Simulation summary

Calculations on orthorhombic Mg3Rh2Au intermetallic in Cmmm, orthorhombic with r²SCAN yield a mean net atomic charge of Mg from Bader analysis of 1.59 e, a mean net atomic charge of Rh from Bader analysis of -1.63 e and a mean net atomic charge of Au from Bader analysis of -1.52 e.
Calculations on monoclinic AgCu3Se2 (silver copper selenide) in C2/m, monoclinic with r²SCAN yield a mean net atomic charge of Ag from Bader analysis of 0.35 e, a mean net atomic charge of Cu from Bader analysis of 0.29 e and a mean net atomic charge of Se from Bader analysis of -0.61 e.